With r2SCAN meta-GGA, we obtain for the H_{i}-Sc_{Mg} complex in rock-salt MgO (charge 0, C3v symmetry, atom: the defect's H, with 1 Sc, 3 Mg and 4 O as neighbours) an on-site force constant along the stiffest axis (all other atoms fixed) of 13.9 eV/Å², an intermediate principal value of the onsite force-constant tensor Φii (all other atoms clamped) of 9.19 eV/Å², a minimum principal value of the onsite force-constant tensor Φii (all other atoms clamped) of 9.17 eV/Å² and an EZP(H) − EZP(D) in the harmonic approximation of 91 meV.
With r2SCAN meta-GGA, we obtain for F on O's site next to Si on La's site in hexagonal La2O3 (P-3m1) (charge 0, at a 4-fold site of O, C1 but nearly Cs symmetry, atom: the defect's Si, with 3 O as neighbours) an on-site force constant along the stiffest axis (all other atoms fixed) of 23.3 eV/Å², an intermediate principal value of the onsite force-constant tensor Φii (all other atoms clamped) of 21.7 eV/Å² and a minimum principal value of the onsite force-constant tensor Φii (all other atoms clamped) of 13.9 eV/Å².
Calculations on the H_{i}-V_{Cd} complex in zinc-blende CdTe (charge -1, C3v symmetry, atom: the defect's H, with 1 Te as neighbours) with r2SCAN meta-GGA yield an on-site force constant along the stiffest axis (all other atoms fixed) of 15.6 eV/Å², an intermediate principal value of the onsite force-constant tensor Φii (all other atoms clamped) of 0.52 eV/Å², a minimum principal value of the onsite force-constant tensor Φii (all other atoms clamped) of 0.52 eV/Å² and an EZP(H) − EZP(D) in the harmonic approximation of 51 meV.
With r2SCAN meta-GGA, we obtain for C on N's site next to Sc on Al's site in wurtzite AlN (P63mc) (charge +3, C1 symmetry, atom: the defect's C, with 1 N, 2 Al and 1 Sc as neighbours) an on-site force constant along the stiffest axis (all other atoms fixed) of 35.9 eV/Å², an intermediate principal value of the onsite force-constant tensor Φii (all other atoms clamped) of 19.7 eV/Å² and a minimum principal value of the onsite force-constant tensor Φii (all other atoms clamped) of 8.06 eV/Å².
With r2SCAN meta-GGA, we obtain for the Mg_{Ga}-Fe_{Ga} complex in wurtzite GaN (P63mc) (charge -1, Cs symmetry, atom: the defect's Mg, with 4 N as neighbours) an on-site force constant along the stiffest axis (all other atoms fixed) of 14.5 eV/Å², an intermediate principal value of the onsite force-constant tensor Φii (all other atoms clamped) of 13.9 eV/Å² and a minimum principal value of the onsite force-constant tensor Φii (all other atoms clamped) of 12.7 eV/Å².
Calculations on the Li_{Zn}-In_{Zn} complex in zinc-blende SeZn (charge 0, Cs symmetry, atom: the defect's Li, with 4 Se as neighbours) with r2SCAN meta-GGA yield an on-site force constant along the stiffest axis (all other atoms fixed) of 3.97 eV/Å², an intermediate principal value of the onsite force-constant tensor Φii (all other atoms clamped) of 3.86 eV/Å² and a minimum principal value of the onsite force-constant tensor Φii (all other atoms clamped) of 3.28 eV/Å².
Calculations on F on O's site next to interstitial H in HfO2 (Pca21) (charge -2, at a 3-fold site of O, C1 symmetry, atom: the defect's H, with 3 Hf, 3 O and 1 F as neighbours) with r2SCAN meta-GGA yield an on-site force constant along the stiffest axis (all other atoms fixed) of 11.0 eV/Å², an intermediate principal value of the onsite force-constant tensor Φii (all other atoms clamped) of 6.32 eV/Å², a minimum principal value of the onsite force-constant tensor Φii (all other atoms clamped) of 2.47 eV/Å² and an EZP(H) − EZP(D) in the harmonic approximation of 69 meV.
With r2SCAN meta-GGA, we obtain for the H_{i}-N_{S} complex in 2H-S2W (2H polytype, at the measured lattice, charge 0, C3v symmetry, atom: the defect's H, with 1 N as neighbours) an on-site force constant along the stiffest axis (all other atoms fixed) of 41.5 eV/Å², an intermediate principal value of the onsite force-constant tensor Φii (all other atoms clamped) of 2.85 eV/Å², a minimum principal value of the onsite force-constant tensor Φii (all other atoms clamped) of 2.81 eV/Å² and an EZP(H) − EZP(D) in the harmonic approximation of 90 meV.